Calculated properties

1. F3O2Ti2 (space group No. 9): DFT-HSE06 electronic permittivity 3.92, refractive index 1.98, birefringence 0.144, reflectance below the gap 0.108, electronic polarisability 9.49 Å³ per formula unit
2. BaYTe2F (space group P4/mmm): r²SCAN+rVV10 mean on site force constant (Ba) 33 N/m, mean on site force constant (Y) 161 N/m, mean on site force constant (Te) 74 N/m, mean on site force constant (F) 83 N/m